DFT results

tetragonal Mg2 S1 Se1 [I-42d] was studied in GGA-PBEsol, where its mean electronic dielectric constant ε∞ equals 4.468, its mean long-wavelength refractive index equals 2.114 and its birefringence (ne − no) equals 0.002.
orthorhombic Cd1 I4 Zn1 [P2221] (on the lattice of ZnCdAt4) was studied in r2SCAN+D3(BJ)-ATM, where its mean electronic dielectric constant ε∞ equals 3.686 and its mean long-wavelength refractive index equals 1.920.